First-principles data

Within r2SCAN, Ti4Mo3 in Cm (at 15 GPa) is found to have an a-axis lattice constant of 9.773 Å, a unit-cell edge length b of 3.101 Å, a cell length c of 6.975 Å, a theoretical density of 7.628 g/cm^3, an average nearest-neighbor distance ⟨d_NN⟩ of 2.601 Å and a shortest Mo–neighbor distance in the first coordination shell of 2.542 Å.